* gas-phase reaction between Nb(N(CH3)2)5 and Al(CH3)3 that forms Nb(N(CH3)2)4(CH3) and Al(N(CH3)2)(CH3)2: ωB97X-D3(BJ) length of the newly formed Nb–C bond in the first product 2.20 Å, Mayer bond order of the first product's new niobium–carbon bond 1.13, Hirshfeld charge of Nb in the first product 0.82 e, newly formed Al–N bond distance in product 2 1.78 Å, MBO(Al–N) for the new bond in the second product 1.14, q_Hirshfeld(Al) in product 2 0.57 e